- zinc-blende GaAs (space group F-43m), Pt on Ga's site, charge 0, spin 3/2, about Td symmetry, nucleus: As with 4 Ga at 2.45 to 2.46 Å, 6.18 Å from the atom with the most spin, mean of 12 alike: r²SCAN on HSE06 geometries (remark: the ground state is unsure) quadrupole coupling eQVzz/h of ⁷⁵As 5.59 MHz, net spin on the atom (in its Voronoi cell) 0.032 electrons